Calculated properties

## WAg in Cmme, (001) face, slab thickness = 9.3 Å
HSE06 results
remark: doubtful: it includes the strain energy of another functional's geometry
surface formation energy: 1.0 J/m2

## MgCu6Zn6 in P6/mmm
vdW-DF3-opt1 results
N(E) within ~0.4 eV of E_F: 0.279 states/eV per atom

## BaYAgS₂Se in Cmcm, bromine replacing selenium, substituted fraction x = 1/6
r2SCAN results
lattice parameter a: 4.130 Å
length of lattice vector b: 14.15 Å
unit cell dimension c: 10.65 Å
average bond length at the dopant site (6 nearest neighbors): 3.053 Å
relative change in volume per atom: 0.733 %

## CaZrP₂ in R3m, (11-20) face, slab thickness = 5.7 Å
PBEsol results
E_vac − E_CBM: 3.9 eV

## Sn₂GeSi₃N₈ in Cm, sulfur replacing nitrogen (site 1 of 6), substituted fraction x = 1/16
HSE06 results
remark: doubtful: it includes the strain energy of another functional's geometry
ΔE_sub: 2.8 eV

## CrNi₅ in Amm2
BEEF-vdW results
N(E) within ~0.4 eV of E_F: 1.573 states/eV per atom
spin polarization around the Fermi energy: -9.68 %
maximum site-projected spin moment: 0.422 μB

## MgCd3Zn2O6 in Cm, neutral O vacancy (site 6 of 6), 24-atom cell, from the pure elements
SevenNet-0+D3(BJ) (machine-learned potential) results
energy of formation: 3.4 eV

## Pt₃Sn₄ in C2/m, (110) face, slab thickness = 8.0 Å
HISS results
computed electronic band gap: 0.0 eV

## Ba₂Cd₂As₃ in C2/m, neutral vacancy on the arsenic sublattice (7-fold site), 42-atom supercell, elemental reference states
HSE06 results
remark: doubtful: it includes the strain energy of another functional's geometry
energy of formation: 2.7 eV

## L12 PtNi3 in Pm-3m, (111) surface, 8.3 Å film
r2SCAN results
N(E) within ~0.2 eV of E_F: 0.919 states/eV per atom
spin polarization around the Fermi energy: -75.98 %
maximum site-projected spin moment: 0.941 μB
orbital magnetic moment μ_L of the most magnetic species: 0.039 μB

## MoGe₂ in P6₂22
optB86b-vdW results
remark: doubtful
RI at 589 nm: 4.929

## Ag₂BiSbSe₄ in Imma
PBEsol results
remark: without LO-TO splitting
ω_max(Γ): 157 cm^-1

## LiCa3SbO6 in R-3c, Zn substituting for Ca, 1 in 12
PBEsol+D3(BJ) results
remark: doubtful: it includes the strain energy of another functional's geometry
ΔE_sub: 4.7 eV

## WRuGe2 in Fm-3m, (110) surface, 4.3 Å film
HSEsol+SOC results
remark: doubtful: it includes the strain energy of another functional's geometry
surface formation energy: 1.2 J/m2

## Cd₂HgSTe₂ in I-4m2, antimony replacing sulfur, substituted fraction x = 1/5
r2SCAN results
computed gap between the highest occupied and lowest unoccupied levels: 0.000 eV

## La5In3 in I4/mcm
PBEsol results
remark: without LO-TO splitting
ω_max(Γ): 139 cm^-1

## Cd₂Zn₄STeSe₄ in Cm
Stillinger-Weber (force field) results
transverse acoustic velocity v_T in polycrystalline form: 2.526 km/s
Debye temperature Θ_D from the average sound velocity: 287.2 K

## FrSnTe₃ in P-1, (001) face, slab thickness = 7.1 Å
r2SCAN results
IP: 3.6 eV

## WSSe in Pmma
r2SCAN results
remark: doubtful
m_e*: 0.49 m₀

## NbS in P-3m1, C substituting for S, 1 in 18
r2SCAN results
ΔE_sub: 1.6 eV

## Hf₂CuGe in P2₁/m, (010) face, slab thickness = 5.6 Å
r²SCAN+D3(BJ)-ATM results
work function φ: 3.9 eV

## Mg7ZnO8 in P4/mmm, neutral O vacancy (site 3 of 4), 32-atom cell
r2SCAN results
mean outward NN displacement Δr around the defect: -0.034 Å
displacement d_max of the most displaced host atom: 0.270 Å

## Ba₃Pd₂Ge₄ in C2/m, (110) face, slab thickness = 11.9 Å
r2SCAN results
work function φ: 3.0 eV

## Cs₂GeF₂Cl₄ in I4/mmm, (100) face, slab thickness = 3.5 Å
r2SCAN results
IP: 6.7 eV